DFT results

DFT (LDA) gives a 5-layer stack of MoS2 in AbA BaB AcA CbC BcB stacking (sites lettered from the bottom, anions in capitals) (remark: not checked against measurements; the LDA lacks long-range dispersion) an interlayer binding energy per interface of 12.73 meV/Å².
r2SCAN+rVV10 predicts that a 3-layer stack of BN in Ab Bc Cb stacking (stacking notation starts at the bottom, capitals mark anions) (remark: not checked against measurements) has an interlayer binding energy per interface of 20.64 meV/Å², an electrostatic potential jump from the vacuum below to the vacuum above of 119.3 mV and a P_2D (out of plane, positive upward) of 1.056 pC/m.
r2SCAN+rVV10 gives a 3-layer stack of WSe2 in AbA BcB CbC stacking (sites lettered from the bottom, anions in capitals) (remark: not checked against measurements) an interlayer binding energy per interface of 21.97 meV/Å², an electrostatic potential jump from the vacuum below to the vacuum above of -47.8 mV and a P_2D (out of plane, positive upward) of -0.423 pC/m.
DFT (LDA) predicts that a 5-layer stack of WS2 in AbA CaC AcA BaB AbA stacking (stacking notation starts at the bottom, capitals mark anions) (remark: not checked against measurements; the LDA lacks long-range dispersion) has an interlayer binding energy per interface of 12.38 meV/Å².
optB86b-vdW predicts that a bilayer of α-In2Se3 (fourfold side down) on α-In2Se3 (fourfold side up) sliding from AcBbA BaAcB to AcBbA CbBaC stacking (stacking notation starts at the bottom, capitals mark anions) (remark: not checked against measurements; sensitive to the choice of valence shells) has an interlayer binding energy (in AcBbA CbBaC stacking) of 19.14 meV/Å² and a peak interlayer shear stress (out of AcBbA CbBaC stacking) of 371 MPa.